Simulation summary

Task: estimate the r2SCAN meta-GGA result for RuPd2In3 in #123.
Answer: B0 148 GPa

Task: estimate the r2SCAN meta-GGA result for SrS3 in P-421m.
Answer: B0 43 GPa

Task: estimate the r2SCAN+U result for CrSO4·3H2O in #9.
Answer: B0 42 GPa

Q: What does r2SCAN+rVV10 give for Ba2BiMnS5 in #36?
A: The B0 is 45 GPa.

Q: What does r2SCAN meta-GGA give for Sc5Zr5Ge6 in #38?
A: The B0 is 111 GPa.

Q: What does r2SCAN meta-GGA give for Mg2Pt6B in #123?
A: The B0 is 197 GPa.

Task: estimate the r2SCAN meta-GGA result for Ca2Au3In6 in P-62m.
Answer: B0 62 GPa

Task: estimate the r2SCAN meta-GGA result for TiNbMnFe in F-43m.
Answer: B0 218 GPa

Task: estimate the r2SCAN meta-GGA result for Ca2Mg3Au2 in #12.
Answer: B0 49 GPa

Task: estimate the r2SCAN+rVV10 result for Nb2Se9 in P-1.
Answer: B0 22 GPa

Task: estimate the r2SCAN+rVV10 result for alpha-TcCl3.
Answer: B0 16 GPa

Task: estimate the r2SCAN meta-GGA result for Y2TiIr4Si3 in #115.
Answer: B0 186 GPa

Q: What does r2SCAN meta-GGA give for Sr3Rh8B6 in #69?
A: The B0 is 174 GPa.

Q: What does r2SCAN+U give for NaCr3O8 in C2/m?
A: The B0 is 45 GPa.

Task: estimate the r2SCAN meta-GGA result for CrMnCoSi in #216.
Answer: B0 145 GPa

Q: What does r2SCAN meta-GGA give for MgAg4Al3 in #12?
A: The B0 is 88 GPa.

Q: What does r2SCAN meta-GGA give for Zr2PtAu in #11?
A: The B0 is 160 GPa.

Q: What does r2SCAN+rVV10 give for ScCr2Te4 in C2/m?
A: The B0 is 53 GPa.

Task: estimate the r2SCAN+rVV10 result for C14H18N12O8Zn in #2.
Answer: B0 15 GPa

Task: estimate the r2SCAN+rVV10 result for HfSnF6 in P2/c.
Answer: B0 51 GPa

Task: estimate the r2SCAN meta-GGA result for Ti2Zn3 in I4/mmm.
Answer: B0 113 GPa

Task: estimate the r2SCAN meta-GGA result for VO2F in #9.
Answer: B0 29 GPa

Q: What does r2SCAN+rVV10 give for C4H5LiO6 in #4?
A: The B0 is 28 GPa.

Task: estimate the r2SCAN meta-GGA result for ScTiP in #129.
Answer: B0 126 GPa

Q: What does r2SCAN meta-GGA give for Nb5Ru in #123?
A: The B0 is 200 GPa.

Task: estimate the r2SCAN meta-GGA result for Na2AlSi3O8(OH) in #2.
Answer: B0 55 GPa

Task: estimate the r2SCAN+rVV10 result for RhI3 in #12.
Answer: B0 22 GPa

Task: estimate the r2SCAN meta-GGA result for La2RhPdAs2O2 in #115.
Answer: B0 93 GPa

Q: What does r2SCAN meta-GGA give for Y2Ir4AlSn3 in P-4m2?
A: The B0 is 147 GPa.

Q: What does r2SCAN meta-GGA give for ordered Ba0.5Sr0.5InGe in #164?
A: The B0 is 41 GPa.

Task: estimate the r2SCAN meta-GGA result for Mg3RhCu2 in #123.
Answer: B0 89 GPa

Q: What does r2SCAN+U give for Ca2LaMoO6 in #14?
A: The B0 is 134 GPa.